Simulation summary

With r²SCAN, we obtain for an In atom (bonded to 6 O; 3.39 Å from the defect) at interstitial H (charge -1; as H on metal; nearest metals Ga at 1.7 Å, Ga at 1.8 Å, Ga at 2.5 Å, In at 2.8 Å and Ga at 3.2 Å) in amorphous InGaZnO4 generated with a cooling rate of 270 K/ps (remark: such values missed their lab check, which had only other elements; a learned potential made the glass; usually not the lowest form at this charge; includes a lasting rearrangement of the glass) a ¹¹⁵In quadrupole coupling C_Q (eQV_zz/h) of -197 MHz and a quadrupolar asymmetry of 0.60.